With HSE06 hybrid DFT, we obtain for the Sr_Hf defect in hafnium(IV) oxide (Pca21, No. 29) (charge -1, spin 1/2, about C1 symmetry, nucleus: Sr with 8 O at 2.32 to 3.04 Å, part of the defect, 2.33 Å from the atom with the most spin) (remark: this charge is never the stable one; the electron may be partly the host's own) a net f spin on the atom (in its PAW sphere) of 0.003 electrons.